Ca<sub>2</sub>Ni<sub>6</sub>P<sub>5</sub> (space group I4/mmm, tetragonal), +3% uniaxial deformation along [001], cell otherwise fixed by MACE-MPA-0 (machine-learned potential) => energy relative to the unstrained cell 6.176 meV/atom, uniaxial stress, positive in tension 4.196 GPa
MgGa<sub>2</sub>Sb<sub>2</sub> (space group R-3m, rhombohedral) by PBE => calculated band gap 0.0 eV